Computed values

## intermetallic Ir2Ni (space group #164), -2% axial strain in the [11-20] direction
HISS results
volume: 13 Å³ per atom